Simulation summary

According to PBE0-D3(BJ)//ωB97X-D3(BJ), TaF<sub>2</sub>(OH)⁺ formation from gas-phase TaF<sub>3</sub>(OH) (e⁻ + TaF<sub>3</sub>(OH) → TaF<sub>2</sub>(OH)⁺ + F + 2e⁻) (remark: not checked against measurements) has a thermochemical onset at 0 K of 13.14 eV. At the hybrid DFT (HSE06) level, vacancy-compensated Ag-doped ZrO<sub>2</sub> (monoclinic, P21/c) with 6.25% Ag on cation sites and 4.69% vacancies on O sites (stress-free, one quasi-random Zr30Ag2O61 cell) (remark: not checked against measurements) shows a calculated energy gap (counting any defect levels) of 3.9 eV. At the BEEF-vdW on rescaled rev-vdW-DF2 geometries level, the Si-terminated (112) slab of tetragonal MoSi<sub>2</sub> with Sb substituted at one Si site 2.5 Å below the surface (remark: the same calculation in rev-vdW-DF2 missed its lab check on pure metals) shows a substitution energy E<sub>sub</sub> with SbH<sub>3</sub> gas minus 3/2 H<sub>2</sub> as the Sb reservoir and solid Si as the Si reservoir of 0.79 eV and an impurity segregation energy, E(this site) − E(same site type 4.4 Å deep) of 0.28 eV. At the PBEsol + defect scattering theory level, Al on the Re site (Al<sub>Re</sub>) in AlRe<sub>2</sub> (I4/mmm) (remark: not checked against measurements) shows a direction-averaged residual resistivity per atomic percent in the dilute limit of 35.2 μΩ cm per at.%. At the rev-vdW-DF2 level, a parallel bilayer of InSe sliding from AbbA BccB to AbbA CaaC stacking (at -4% biaxial strain, sites lettered from the bottom, anions in capitals) (remark: the same calculation in r2SCAN+rVV10 missed its lab check; sensitive to the choice of valence shells) shows a shear domain wall thickness in the FK model of 3.82 nm. At the LAK on r2SCAN geometries level, a Ga atom (bonded to 4 O; to 5 O without the defect; 2.05 Å from the defect) at an O vacancy holding one H (charge -1; as H on metal; the missing O was bonded to 2 Ga and 1 Zn; nearest metals Zn at 1.4 Å, Ga at 1.4 Å, Ga at 2.0 Å, Zn at 3.4 Å and Zn at 3.7 Å) in amorphous phase of InGaZnO<sub>4</sub> (3 K/ps quench) (remark: such values missed their lab check; a learned potential made the glass; it may ionize in a larger cell; metals trap two of the electrons, and in HSE06 such forms are almost never as stable as charge +1) shows a ⁷¹Ga QCC (C_Q) of -26.7 MHz. According to hybrid DFT (HSE06), W in an interstitial position (W<sub>i</sub>) in wurtzite gallium nitride (charge +3, spin 1/2, about Cs symmetry, nucleus: W with 5 N at 1.97 to 2.49 Å and 1 Ga at 2.40 Å, part of the defect and with the most spin) (remark: transition-metal guests' couplings missed their lab check; much of the isotropic part may be the PAW potential's error; the PAW potential made test molecules' isotropic parts too large; the orbital term is left out, and may be large; the isotropic part lacks core polarization; in a test radical the isotropic part was over 25% off the all-electron value) has a ¹⁸³W hyperfine tensor principal value of smallest magnitude of -121 MHz, a ¹⁸³W hyperfine tensor principal value of intermediate magnitude of -134 MHz and a ¹⁸³W hyperfine coupling A<sub>zz</sub> (principal component with the largest absolute value) of -216 MHz. According to ωB97M-V//PBE0-D3(BJ), the gas-phase reaction Ir(CH2CHCH2)(CO)3 → Ir(CH2CHCH2)(CO)2 + CO (remark: not checked against measurements) has a heat of reaction, ΔH, at 298 K of 64.5 kJ/mol. According to LAK on r2SCAN geometries, Si<sub>3</sub>Ge (P-4m2) doped with aluminum to 3.8×10²⁰ cm⁻³ (3.12% of the germanium sites) (ordered alloy, periodic array of neutral dopants, at the undoped r2SCAN lattice, no spin-orbit coupling) (remark: not checked against measurements) has a distance of the Fermi level below the top of the valence band when as many holes are added to the undoped host's rigid bands of 0.182 eV and a Fermi-level density of states N(E<sub>F</sub>) for the same number of holes in rigid host bands of 3.4e+21 per eV per cm³. According to B2GP-PLYP-D3(BJ)//ωB97X-D3(BJ), the gas-phase ion-pair formation e⁻ + Hf(iPr)(OMe)3 → Hf(OMe)3⁺ + iPr⁻ + e⁻ (remark: not checked against measurements) has a thermochemical onset at 0 K of 9.22 eV. According to PBE0-D3(BJ) on r2SCAN+rVV10 geometries, one HF molecule in densified amorphous SiO2 (at one cell's bottleneck, in a ring of 10 Si and 10 O atoms, centred 1.78 Å from the nearest atom of the undisturbed glass, closest contact H to O 1.57 Å) (remark: not checked against measurements; the glass is a bond-switching model) has a permeation barrier (highest point on the lowest-barrier path through the glass, relative to the free gas) of 0.69 eV and a migration barrier from the lowest-energy site to the highest saddle point on the most favorable path through the glass of 1.01 eV. According to r2SCAN+rVV10, a Pca2_1 HfO<sub>2</sub> (011) slab in vacuum (8 cation layers) (polar axis c, 1×2 cell, with 3 × (OH⁻ added on the positive face and H⁺ added on the negative face) per 74 Å² cell) (remark: not checked against measurements; it may have no barrier to the lower form; only metastable) has a mean bond distance from O to its 2 nearest-neighbor cations at the surface the polarization points toward of 1.97 Å, a mean QTAIM charge of O with 2 nearest-neighbour cations at the polarisation's positive face of -1.26 e, a mean bond distance from O to its 3 nearest-neighbor cations at the surface the polarization points toward of 2.10 Å, a mean QTAIM charge of O with 3 nearest-neighbour cations at the polarisation's positive face of -1.29 e, an average cation–OH bond length for 1-fold coordinated OH on the positive polar surface of 1.94 Å and a mean net charge from Bader analysis of OH with 1 cation neighbour on the polarisation's positive face of -0.63 e. At the scalar-relativistic r2SCAN level, the isolated neutral B–Lu diatomic system (lowest electronic state found, spin-unrestricted) shows a N<sub>α</sub> − N<sub>β</sub> at R = 0.15 Å of 4, a N<sub>α</sub> − N<sub>β</sub> at R = 0.2 Å of 4, a N<sub>α</sub> − N<sub>β</sub> at R = 0.25 Å of 2, a N<sub>α</sub> − N<sub>β</sub> at R = 0.3 Å of 2, a N<sub>α</sub> − N<sub>β</sub> at R = 0.35 Å of 0.00 and a N<sub>α</sub> − N<sub>β</sub> at R = 0.4 Å of 0.00. At the DFT (PBEsol) level, Mo substituting for Ni at the (110) twin boundary in MnP-type NiSi (1.47 solute atoms per nm²) (remark: not checked against measurements) shows a most-stable-site segregation energy, bulk NiSi same-site reference, negative when bound of -0.41 eV. At the r2SCAN+rVV10 level, the reaction Hf-N-H* + AlMe3 → Hf-N-AlMe2* + CH4 (next cycle's ligand exchange; following N-H* + HfCl4 → N-HfCl3* + HCl and then N-HfCl3* + NH3 → N-HfCl2(NH2)* + HCl and then N-HfCl2(NH2)* + NH3 → N-HfCl(NH2)2* + HCl and then N-HfCl(NH2)2* + NH3 → N-Hf(NH2)3* + HCl; the grafted Hf is bonded to one N and two NH2 of the surface) on β-Si3N4(0001) with 6.0 NH2 and 6.0 NH per nm² (1.50 nm² cell) shows a zero-point correction to E<sub>a</sub> from the adsorbed state of -0.12 eV, a ΔE<sub>ZPE</sub> of the TS with respect to the separated reactants of -0.05 eV, a change in zero-point energy on adsorption, before reaction of 0.07 eV and a change in zero-point energy from the separated reactants to the separated products of 0.02 eV. According to PBE0-D3(BJ)//ωB97X-D3(BJ), the gas-phase dissociative electron attachment e⁻ + HfCl4(SMe2) → HfCl3(SMe2) + Cl⁻ (remark: not checked against measurements) has a thermochemical onset at 0 K of 1.54 eV. According to RPBE//rev-vdW-DF2, Si-terminated CoSi<sub>2</sub>(111): SiHOC(CH<sub>3</sub>)(CHC(CH<sub>3</sub>)(O))* -> SiOC(CH<sub>3</sub>)(CHC(CH<sub>3</sub>)(O))* + H* (remark: not checked against measurements) has a ΔE of reaction with adsorbates at infinite separation of -0.45 eV. According to DFT (r2SCAN), an O atom (neighbours Ga at 1.88 Å (which has 3 O), Ga at 1.88 Å (5 O), Zn at 2.32 Å (5 O), In at 2.51 Å (5 O); 3.17 Å from the defect) at an O vacancy (charge +1; the missing O was bonded to 1 In and 2 Ga; nearest metals Ga at 1.6 Å, Ga at 2.0 Å, In at 2.5 Å, Zn at 3.4 Å and Zn at 3.5 Å) in amorphous In-Ga-Zn-O (In:Ga:Zn = 2:1:2) (remark: not checked against measurements; a learned potential made the glass; the structure isn't a minimum in HSE06; it may ionize in a larger cell; this form is never the stable one in HSE06) has an oxygen-17 isotropic hyperfine coupling (HFC) of -33.7 MHz, an oxygen-17 principal hyperfine parameter A of smallest magnitude of -23.3 MHz, an intermediate-magnitude principal value of the ¹⁷O hyperfine tensor of -23.6 MHz and a ¹⁷O hyperfine tensor eigenvalue of greatest magnitude of -54.3 MHz. At the rev-vdW-DF2//r2SCAN+rVV10 level, bis(ethylbenzene)molybdenum adsorbed on a full inhibitor layer of butanethiol (bound by BuSH → C4H9S* + ½ H2; 5.6 per nm²), less one molecule per cell, on clean TiN(100) (1.78 nm² cell) (remark: not checked against measurements; a structure isn't fully relaxed; its electronic state is in doubt; the reference layer relaxed to a lower form) shows an energy of molecular adsorption, with negative values meaning bound of -0.65 eV. According to rev-vdW-DF2 with HSE06 band edges, H in an interstitial position (H<sub>i</sub>) in hexagonal boron nitride (with the pure elements as reservoirs) (remark: not checked against measurements) has a midgap formation energy of 1.94 eV and a favored charge state for the Fermi level at the gap center of 1 e. According to optB88-vdW//rev-vdW-DF2, TaSi<sub>2</sub>(s) formation via TaF<sub>5</sub>(g) + 13/4 SiH<sub>3</sub>N(CH<sub>3</sub>)<sub>2</sub>(g) → TaSi<sub>2</sub>(s) + 5/4 SiF<sub>4</sub>(g) + 13/4 CH<sub>3</sub>NCH<sub>2</sub>(g) + 13/2 H<sub>2</sub>(g) (remark: this method missed its lab check, putting depositions too far uphill) has a ΔE<sub>el</sub> for the reaction of 2.43 eV, a ΔG<sub>rxn</sub> (200 °C, each gas at 1 bar) of -1.98 eV, a ΔG<sub>rxn</sub> (300 °C, each gas at 1 bar) of -2.75 eV and a ΔG<sub>rxn</sub> (400 °C, each gas at 1 bar) of -3.53 eV. According to DD-PBE0 on HSE06 geometries, a vacancy of C next to a vacancy of Si in 4H-SiC (P63mc) (4H polytype, charge -3, spin 1/2, on the hexagonal site of C and the quasi-cubic site of Si, about Cs symmetry, nucleus: Si with 4 C at 1.87 to 1.89 Å, 3.03 Å from the atom with the most spin) (remark: the isotropic part lacks core polarization) has a ²⁹Si Fermi contact term of -23.4 MHz and a ²⁹Si dipolar hyperfine coupling T (A∥ = a<sub>iso</sub> + 2T) of -1.84 MHz. According to RPBE//r2SCAN+rVV10, the etch step *IrCl3 + *Cl → IrCl4(g) (the Ir is an adatom, and takes Cl from the terrace) on Cl-covered Ir(111) (3.9 Cl atoms per nm² on the terrace) (1.02 nm² cell) (remark: not checked against measurements) has a kinetic barrier of 0.49 eV and a reverse barrier from the adsorbed products of 0.06 eV. According to RPBE, S at the Σ5 symmetric tilt grain boundary on the (310) plane with [001] tilt axis in fcc Rh (one solute atom per 0.91 nm²) (remark: only its sign in r2SCAN was checked against measurements) has a Rice-Wang change in work of separation per solute atom, solute at its most stable site on either fracture surface (negative if embrittling) of -2.08 eV.